r²SCAN run on Mn2Co2IrPdAl2 [P-4m2] finished: site-resolved magnetic moment (Mn) = 3.46 μ_B, site-resolved magnetic moment (Ir) = 0.11 μ_B, site-resolved magnetic moment (Pd) = 0.23 μ_B, site-resolved magnetic moment (Al) = -0.09 μ_B